First-principles data

With DFT-r2SCAN, we obtain for Cr2 P2 Sr1 [I4/mmm, no. 139] a Néel temperature of 833 K, a T_MF of 1240 K, a Curie-Weiss temperature θ_CW of 574 K, a maximum spin wave speed c_max of 39 km s⁻¹ and a slowest magnon speed of 30 km s⁻¹. Calculations on CaScPt2Zn2 [P-3m1] with DFT-r2SCAN yield a fraction of daylight transmitted by a 10-nm-thick film of 34 %. With r2SCAN+rVV10 with HSE06 band edges, we obtain for a manganese-for-magnesium substitution in Mg2 Se1 Te1 [P3m1, no. 156] (Wyckoff position 1b at (1/3, 2/3, 0.46), growth conditions that minimize the defect formation energy) a formation energy (charge +2, Fermi level at VBM) of 0.56 eV, a formation energy (charge +1, Fermi level at VBM) of -0.11 eV and a formation energy (charge 0, Fermi level at VBM) of 0.10 eV. Calculations on Tl2VCl6 [I4/mmm] with r2SCAN+U+rVV10 yield an electron band mass of 2.30 m₀. With HSE06 + spin-orbit coupling, we obtain for the GaAs/AlAs0.125P0.6875Sb0.1875 heterojunction, coherently strained to (001)-oriented GaAs (remark: the electron barrier from the first layer into the second and hole barrier from the first layer into the second missed their lab checks) an electron barrier from GaAs into AlAs0.125P0.6875Sb0.1875 of -0.122 eV. Calculations on Al2 Mg1 Sr8 [Immm, no. 71] with DFT-r2SCAN yield a V_zz at the Mg nucleus of 1.46 ×10²¹ V/m², an asymmetry parameter of the electric field gradient at Mg of 0.65, a magnitude of C_Q(Mg) of 7.04 MHz, a highest Mg NQR frequency of 1.97 MHz, a V_zz at the Al nucleus of -1.40 ×10²¹ V/m² and an asymmetry parameter of the electric field gradient at Al of 0.29. With DFT-r2SCAN, we obtain for the 197Au Mössbauer spectrum of Au2 Cu3 La1 [P6/mmm, no. 191] a gold quadrupole splitting Δ of -1.94 mm/s, a V_zz at the Au nucleus of -18.3 ×10²¹ V/m² and an asymmetry parameter of the electric field gradient at Au of 0.00. With DFT-r2SCAN, we obtain for Ag1 O6 Ru1 Sr2 [R3, no. 146] a 1D u_rms(Ag) at 0 K of 0.038 angstrom, a 1D u_rms(Sr) at 0 K of 0.046 angstrom, a 1D u_rms(Ru) at 0 K of 0.034 angstrom and a 1D u_rms(O) at 0 K of 0.066 angstrom. With DFT-HSE06, we obtain for Cu on Hg's site in Cu6Hg3As4S12 [R3] an acceptor ionization energy (0/1-) of 0.04 eV and a trap depth E_c − E_t (0/1-) of 1.21 eV. With DFT-r2SCAN, we obtain for N1 S1 Y2 [P63/mmc, no. 194] a fraction of daylight transmitted by a 10-nm-thick film of 55 %. With r2SCAN + spin-orbit coupling, we obtain for Al1 Fe8 Ta2 Ti1 [P3m1, no. 156] a MAE/V of -1.00 MJ/m³ and a magnetic anisotropy ΔE of -0.12 meV per magnetic atom. With r2SCAN + spin-orbit coupling, we obtain for Br4 Cs1 K1 Mn1 [P21/m, no. 11] a m_orb(Mn) for M ∥ b of 0.015 μ_B and an orbital moment per Mn atom for M ∥ [1 0 0.54] of 0.014 μ_B. Calculations on Au1 C1 Y3 [Pnma, no. 62] with DFT-r2SCAN yield a V_zz at the Au nucleus of -33.4 ×10²¹ V/m², an asymmetry parameter of the electric field gradient at Au of 0.14, a magnitude of C_Q(Au) of 442 MHz and a highest Au NQR frequency of 222 MHz. Calculations on I1 La1 Ni1 O6 [P312, no. 149] with DFT-r2SCAN yield a √⟨u_c²⟩ of O at 298 K of 0.094 angstrom and a square root of the mean-square displacement (MSD) of O along an axis normal to c at 298 K of 0.090 angstrom. Calculations on the 197Au Mössbauer spectrum of Au1 P2 Y1 [P4/nmm, no. 129] with DFT-r2SCAN yield a gold quadrupole splitting Δ of 0.83 mm/s, a V_zz at the Au nucleus of 7.84 ×10²¹ V/m² and an asymmetry parameter of the electric field gradient at Au of 0.00. With r2SCAN + spin-orbit coupling, we obtain for holes in LaAgSb2 [P4/nmm] (remark: The undoped crystal's own electrons and holes change the coefficient by 10 μV/K or more up to 10²¹ per cm³ at 300 K, up to 10²¹ at 600 K and up to 10²¹ at 900 K, and the second set's often at heavier doping and lower temperature too. Those values, of which some even have their sign reversed, hang on the overlap, and on giving electrons and holes the same relaxation time. r2SCAN can close a real gap) a thermopower S with 1e+18 carriers/cm³ at 300 K of -19 μV K⁻¹, a thermopower S with 1e+19 carriers/cm³ at 300 K of -19 μV K⁻¹, a thermopower S with 1e+20 carriers/cm³ at 300 K of -22 μV K⁻¹ and a thermopower S with 1e+21 carriers/cm³ at 300 K of -34 μV K⁻¹. Calculations on the 197Au Mössbauer spectrum of YbAuSi [Imm2] with DFT-r2SCAN yield a gold quadrupole splitting Δ of 3.82 mm/s, a V_zz at the Au nucleus of 35.9 ×10²¹ V/m² and an asymmetry parameter of the electric field gradient at Au of 0.12. With DFT-r2SCAN, we obtain for ZnSc2GeO6 [R3] a √⟨u_c²⟩ of O at 298 K of 0.078 angstrom and a square root of the mean-square displacement (MSD) of O along an axis normal to c at 298 K of 0.072 angstrom. With DFT-r2SCAN, we obtain for La6RuRhIn2 [R-3] a ratio of bulk to shear moduli (K/G) of 2.89. With r2SCAN + spin-orbit coupling, we obtain for Mg2Co2Al [Immm] a MAE/V of 0.51 MJ/m³ and a magnetic anisotropy ΔE of 0.12 meV per magnetic atom. With DFT-r2SCAN, we obtain for the 193Ir Mössbauer spectrum of Fe1 Ir1 Ni1 O6 [P-31c, no. 163] an iridium quadrupole splitting Δ of 1.39 mm/s, a V_zz at the Ir nucleus of 9.04 ×10²¹ V/m² and an asymmetry parameter of the electric field gradient at Ir of 0.00. With DFT-r2SCAN, we obtain for NiZn glass (atomic ratio Ni:Zn = 57:43) (remark: a learned potential made the glass) a tensile modulus of 101.461 GPa. Calculations on Co2 Ni1 [C2/m, no. 12] with r2SCAN + spin-orbit coupling yield a MAE/V of 0.16 MJ/m³, a magnetic anisotropy ΔE of 0.010 meV per magnetic atom, a μ₀H_K of 0.25 T, a dimensionless magnetic hardness (κ) of 0.28 and a theoretical maximum energy product of 267 kJ/m³. Calculations on a chlorine-for-oxygen substitution in corundum-type Mg4Nb2O9 (Wyckoff site 12g, x = 0.03, y = 0.35, z = 0.92) with r2SCAN with HSE06 band edges yield a donor ionization energy (1+/0) of 0.86 eV and a trap depth E_c − E_t (0/1-) of 0.53 eV.